{"compound": "ordered Hf0.5Zr0.5O2", "space_group": "Pc, no. 7", "system": "F–Al defect pair (F_O–Al_Hf), polar orthorhombic phase, Hf and Zr in alternate (001) planes, charge -1, spin 1/2, on the O site with 2 Hf and 1 Zr at a mean 2.11 Å, about C1 symmetry, nucleus: O with 2 Zr at 2.13 to 2.18 Å and 2 Hf at 2.13 to 2.29 Å, 2.18 Å from the atom with the most spin", "method": "DD-PBE0 on HSE06 geometries", "isotropic ¹⁷O hyperfine constant A_iso [MHz]": -8.68, "anisotropic part b of the ¹⁷O hyperfine interaction (A∥ = a_iso + 2b) [MHz]": -5.64, "nuclear quadrupole coupling constant of ¹⁷O [MHz]": 1.04, "Voronoi spin population of the atom [electrons]": 0.071}
{"compound": "monoclinic HfO2", "system": "N–In defect pair (N_O–In_Hf), charge +3, spin 1/2, on the O site with 3 Hf at a mean 2.08 Å, about C1 symmetry, nucleus: O with 1 N at 1.37 Å and 3 Hf at 2.24 to 2.38 Å, 1.37 Å from the atom with the most spin", "method": "PBEsol on HSE06 geometries", "isotropic ¹⁷O hyperfine constant A_iso [MHz]": -5.89, "anisotropic part b of the ¹⁷O hyperfine interaction (A∥ = a_iso + 2b) [MHz]": -21.2, "nuclear quadrupole coupling constant of ¹⁷O [MHz]": -11.4, "Voronoi spin population of the atom [electrons]": 0.119}
{"compound": "alpha-quartz SiO2", "system": "S–S defect pair (S_O–S_O), charge +1, spin 1/2, about C2 symmetry, nucleus: O with 2 Si at 1.60 to 1.62 Å, 2.89 Å from the atom with the most spin, mean of 2 alike", "method": "PBEsol on HSE06 geometries", "isotropic ¹⁷O hyperfine constant A_iso [MHz]": -8.66, "anisotropic part b of the ¹⁷O hyperfine interaction (A∥ = a_iso + 2b) [MHz]": -4.37, "nuclear quadrupole coupling constant of ¹⁷O [MHz]": -4.81, "Voronoi spin population of the atom [electrons]": 0.028}
{"compound": "beta-Ga2O3", "system": "Mg–Fe defect pair (Mg_Ga–Fe_Ga), charge -1, spin 5/2, on the Ga site with 6 O at a mean 2.00 Å and the Ga site with 6 O at a mean 2.00 Å, about C1 symmetry, nucleus: O with 3 Ga at 1.85 to 2.09 Å and 1 Fe at 2.07 Å, 2.07 Å from the atom with the most spin", "method": "r²SCAN on HSE06 geometries", "remark": "in a test radical the isotropic part was over 25% off the all-electron value", "isotropic ¹⁷O hyperfine constant A_iso [MHz]": -11.3, "anisotropic part b of the ¹⁷O hyperfine interaction (A∥ = a_iso + 2b) [MHz]": -3.07}
{"compound": "cassiterite (SnO2)", "system": "Cr on the Sn site, charge +1, spin 1/2, about D2h symmetry, nucleus: O with 1 Cr at 1.89 Å and 2 Sn at 2.15 Å, 1.89 Å from the atom with the most spin, mean of 2 alike", "method": "r²SCAN on HSE06 geometries", "remark": "the ground state is unsure; in a test radical the isotropic part was over 25% off the all-electron value", "isotropic ¹⁷O hyperfine constant A_iso [MHz]": 3.94, "anisotropic part b of the ¹⁷O hyperfine interaction (A∥ = a_iso + 2b) [MHz]": 3.48}
{"compound": "hexagonal La2O3", "space_group": "P-3m1, no. 164", "system": "Zr–N defect pair (Zr_La–N_O), charge +1, spin 1/2, on the O site with 6 La at a mean 2.73 Å, about C1 symmetry, nucleus: O with 1 Zr at 2.13 Å and 3 La at 2.46 to 2.58 Å, 2.65 Å from the atom with the most spin", "method": "HSE", "remark": "this charge is never the stable one", "isotropic ¹⁷O hyperfine constant A_iso [MHz]": -20.7, "anisotropic part b of the ¹⁷O hyperfine interaction (A∥ = a_iso + 2b) [MHz]": -12.2, "nuclear quadrupole coupling constant of ¹⁷O [MHz]": -1.09, "electric field gradient asymmetry parameter": 0.32, "Voronoi spin population of the atom [electrons]": 0.073, "local s-channel spin population (PAW-sphere projection) [electrons]": 0.003}
{"compound": "wurtzite ZnO", "space_group": "P63mc", "system": "Al on Zn's site next to Cu on Zn's site, charge +1, spin 1/2, about Cs symmetry, nucleus: O with 4 Zn at 1.97 to 1.98 Å, 4.98 Å from the atom with the most spin", "method": "DD-PBE0 on HSE06 geometries", "isotropic ¹⁷O hyperfine constant A_iso [MHz]": -1.20, "anisotropic part b of the ¹⁷O hyperfine interaction (A∥ = a_iso + 2b) [MHz]": -0.61, "nuclear quadrupole coupling constant of ¹⁷O [MHz]": -0.31, "Voronoi spin population of the atom [electrons]": 0.003}
{"compound": "monoclinic ZrO2", "system": "Mn on the Zr site, charge 0, spin 3/2, about C1 symmetry, nucleus: O with 1 Mn at 2.03 Å and 3 Zr at 2.18 to 2.29 Å, 2.03 Å from the atom with the most spin", "method": "HSE", "isotropic ¹⁷O hyperfine constant A_iso [MHz]": 1.11, "anisotropic part b of the ¹⁷O hyperfine interaction (A∥ = a_iso + 2b) [MHz]": 2.10, "nuclear quadrupole coupling constant of ¹⁷O [MHz]": -3.55, "electric field gradient asymmetry parameter": 0.19, "Voronoi spin population of the atom [electrons]": -0.022, "local s-channel spin population (PAW-sphere projection) [electrons]": -0.001}
{"compound": "α-Al2O3", "space_group": "R-3c", "system": "Sc on Al's site, charge -1, spin 1/2, about C1 symmetry, nucleus: O with 3 Al at 1.81 to 1.95 Å and 1 Sc at 2.19 Å, 2.19 Å from the atom with the most spin, the 2nd highest in isotropic coupling's size of 3 such", "method": "r²SCAN on HSE06 geometries", "remark": "in a test radical the isotropic part was over 25% off the all-electron value", "isotropic ¹⁷O hyperfine constant A_iso [MHz]": -14.6, "anisotropic part b of the ¹⁷O hyperfine interaction (A∥ = a_iso + 2b) [MHz]": -1.45}
{"compound": "zircon (ZrSiO4)", "system": "vacancy–P defect pair (V_Si–P_Si), charge 0, spin 1/2, about Cs symmetry, nucleus: O with 1 O at 1.30 Å and 2 Zr at 2.15 to 2.85 Å, with the most spin, mean of 2 alike", "method": "r²SCAN on HSE06 geometries", "remark": "in a test radical the isotropic part was over 25% off the all-electron value", "isotropic ¹⁷O hyperfine constant A_iso [MHz]": -64.8, "anisotropic part b of the ¹⁷O hyperfine interaction (A∥ = a_iso + 2b) [MHz]": -85.8}
{"compound": "MgO", "space_group": "Fm-3m", "system": "N on O's site next to Ti on Mg's site, charge -1, spin 1, about C2 symmetry, nucleus: O with 5 Mg at 2.02 to 2.14 Å and 1 Ti at 2.20 Å, 2.2 Å from the atom with the most spin, mean of 2 alike", "method": "HSE", "isotropic ¹⁷O hyperfine constant A_iso [MHz]": 0.80, "anisotropic part b of the ¹⁷O hyperfine interaction (A∥ = a_iso + 2b) [MHz]": 1.36, "nuclear quadrupole coupling constant of ¹⁷O [MHz]": 0.18, "electric field gradient asymmetry parameter": 0.81, "Voronoi spin population of the atom [electrons]": 0.048, "PAW-sphere p spin population of the atom [electrons]": 0.011}
{"compound": "antiferrodistortive SrTiO3", "system": "Os on the Ti site, charge -1, spin 1/2, about C4h symmetry, nucleus: O with 2 Ti at 1.94 to 1.98 Å and 2 Sr at 2.67 to 2.70 Å, 4.26 Å from the atom with the most spin, mean of 4 alike", "method": "r²SCAN on HSE06 geometries", "remark": "some of the distortion may be the host's own; in a test radical the isotropic part was over 25% off the all-electron value", "isotropic ¹⁷O hyperfine constant A_iso [MHz]": -0.84, "anisotropic part b of the ¹⁷O hyperfine interaction (A∥ = a_iso + 2b) [MHz]": -0.69}
{"compound": "alpha-quartz GeO2", "system": "N–Al defect pair (N_O–Al_Ge), charge +1, spin 1/2, about C1 symmetry, nucleus: O with 1 N at 1.33 Å and 1 Ge at 1.88 Å, part of the defect, 1.33 Å from the atom with the most spin", "method": "DD-PBE0 on HSE06 geometries", "isotropic ¹⁷O hyperfine constant A_iso [MHz]": -40.3, "anisotropic part b of the ¹⁷O hyperfine interaction (A∥ = a_iso + 2b) [MHz]": -51.2, "nuclear quadrupole coupling constant of ¹⁷O [MHz]": -12.8, "Voronoi spin population of the atom [electrons]": 0.278}
{"compound": "cubic Y2O3", "space_group": "Ia-3", "system": "Cl on O's site, charge 0, spin 1/2, about C1 symmetry, nucleus: O with 4 Y at 2.23 to 2.29 Å, 3.87 Å from the atom with the most spin", "method": "r²SCAN on HSE06 geometries", "remark": "in a test radical the isotropic part was over 25% off the all-electron value", "isotropic ¹⁷O hyperfine constant A_iso [MHz]": -15.2, "anisotropic part b of the ¹⁷O hyperfine interaction (A∥ = a_iso + 2b) [MHz]": -2.99}
{"compound": "Si2N2O", "space_group": "Cmc2_1, no. 36", "system": "O–F defect pair (O_N–F_O), charge +1, spin 1/2, about C1 symmetry, nucleus: O with 2 Si at 1.60 to 1.63 Å, 3.78 Å from the atom with the most spin", "method": "HSE", "remark": "this charge is never the stable one", "isotropic ¹⁷O hyperfine constant A_iso [MHz]": -5.46, "anisotropic part b of the ¹⁷O hyperfine interaction (A∥ = a_iso + 2b) [MHz]": -0.51, "nuclear quadrupole coupling constant of ¹⁷O [MHz]": -5.19, "electric field gradient asymmetry parameter": 0.09, "Voronoi spin population of the atom [electrons]": 0.003, "local s-channel spin population (PAW-sphere projection) [electrons]": 0.001}
{"compound": "HfSiO4", "space_group": "I4_1/amd, no. 141", "system": "Co on the Hf site, charge -2, spin 3/2, about Cs symmetry, nucleus: O with 1 Si at 1.61 Å, 1 Hf at 2.16 Å and 1 Co at 2.19 Å, 2.19 Å from the atom with the most spin", "method": "r²SCAN on HSE06 geometries", "remark": "in a test radical the isotropic part was over 25% off the all-electron value", "isotropic ¹⁷O hyperfine constant A_iso [MHz]": -12.7, "anisotropic part b of the ¹⁷O hyperfine interaction (A∥ = a_iso + 2b) [MHz]": -1.82}
{"compound": "bixbyite In2O3", "space_group": "Ia-3", "system": "Ga on In's site next to N on O's site, charge +2, spin 1/2, on the In site with 6 O at a mean 2.19 Å, about C1 symmetry, nucleus: O with 1 Ga at 2.05 Å and 3 In at 2.16 to 2.20 Å, 2.92 Å from the atom with the most spin", "method": "r²SCAN on HSE06 geometries", "remark": "in a test radical the isotropic part was over 25% off the all-electron value", "isotropic ¹⁷O hyperfine constant A_iso [MHz]": -9.03, "anisotropic part b of the ¹⁷O hyperfine interaction (A∥ = a_iso + 2b) [MHz]": -3.95}
{"compound": "rutile TiO2", "space_group": "P42/mnm", "system": "Ni on Ti's site, charge +2, spin 1, about Cs symmetry, nucleus: O with 1 Ni at 1.86 Å and 2 Ti at 2.20 to 2.22 Å, with the most spin, mean of 2 alike", "method": "DD-PBE0 on HSE06 geometries", "remark": "a lower, rearranged state exists; the ground state is unsure", "isotropic ¹⁷O hyperfine constant A_iso [MHz]": -21.2, "anisotropic part b of the ¹⁷O hyperfine interaction (A∥ = a_iso + 2b) [MHz]": -61.0, "nuclear quadrupole coupling constant of ¹⁷O [MHz]": -10.6, "Voronoi spin population of the atom [electrons]": 0.835}